Computed values

We ran HSE06 ΔSCF on an Al atom (bonded to 3 O at 1.82 to 1.98 Å and 2 N at 1.82 to 2.10 Å; 0.5 Å into the amorphous Si3N4 from the interface) in a stack of a-Al2O3-coated a-Si3N4 (remark: atoms' shifts narrowly missed their lab check; one small model of the interface; the frozen core made Al's shifts 12% off in test molecules; the band offset between the layers probably has the wrong sign) and found that its Al 2p chemical shift from the average binding energy in the bulk-like region of the amorphous Al2O3 is -0.13 eV.

We ran r²SCAN on TaN (Fm-3m) (in tension along [111], other stresses relaxed) (remark: in r2SCAN the structure is unstable, or nearly so, even before it's strained) and found that its transverse strain ε⊥ orthogonal to [1-10] and the load under an applied tensile strain of 30% is -7.8 %, its transverse strain ε⊥ orthogonal to [1-10] and the load under an applied tensile strain of 32.5% is -8.0 %, its transverse strain ε⊥ orthogonal to [1-10] and the load under an applied tensile strain of 35% is -8.2 %, its transverse strain ε⊥ orthogonal to [1-10] and the load under an applied tensile strain of 37.5% is -8.2 %, its transverse strain ε⊥ orthogonal to [1-10] and the load under an applied tensile strain of 40% is -8.3 % and its transverse strain ε⊥ orthogonal to [1-10] and the load under an applied tensile strain of 42.5% is -8.4 %.